{"formula": "chalcopyrite GaCuTe₂", "sg": "#122", "case": "Se-on-Te substitution (Se_Te), 1 in 16", "xc": "r2SCAN meta-GGA", "lattice constant a [Å]": 6.013, "lattice constant c [Å]": 11.94, "mean distance from the doped site to its 4 nearest neighbours [Å]": 2.469, "change in volume per atom [%]": -1.303}
{"formula": "ordered Cd₀.₇₅Hg₀.₂₅Te", "sg": "#6", "xc": "DFT (PBEsol)", "lattice constant a [Å]": 7.530, "lattice constant b [Å]": 4.597, "lattice constant c [Å]": 7.937}
{"formula": "Au₃Rb₂KSb₂", "sg": "#166", "case": "Sr-on-K substitution (Sr_K), 1 in 4", "xc": "r2SCAN meta-GGA", "lattice constant a [Å]": 6.564, "lattice constant c [Å]": 21.39, "mean distance from the doped site to its 18 nearest neighbours [Å]": 4.021, "change in volume per atom [%]": 0.066}
{"formula": "Al5P3As2", "sg": "R3m", "xc": "DFT (PBEsol)", "lattice constant a [Å]": 3.927, "lattice constant c [Å]": 48.10, "density [g/cm³]": 2.928, "mean distance to the nearest neighbour [Å]": 2.390, "shortest distance between two atoms [Å]": 2.370}